Calculated properties

With DFT-r2SCAN, we obtain for the bcc Mo(110)/C (3.6 atoms/nm²)/bcc Mo(110) interface (listed from the bottom up, close-packed rows parallel) (remark: this method missed its lab check; an idealized interface) a work of separation (at the weakest cut) of 5.44 J/m².
With DFT-r2SCAN, we obtain for the metal-to-metal interface of fcc Cu(001) with an interfacial O dose of 7 × 10¹⁴ at/cm² (listed from the bottom up, close-packed rows parallel) (remark: this method missed its lab check; an idealized interface; the parted faces rebuild) a work of separation (at the weakest cut) of 1.55 J/m².
With DFT-PBEsol, we obtain for the Σ9 (771)/(-5-57)[1-10] asymmetric tilt grain boundary in diamond-cubic Si (remark: not checked against measurements; a lower structure may exist; may depend on the cell's size) a work of separation of 2.66 J/m².
Calculations on the Σ3 (110)/(114)[1-10] asymmetric tilt grain boundary in bcc W with DFT-PBEsol (remark: not checked against measurements) yield a work of separation of 5.63 J/m².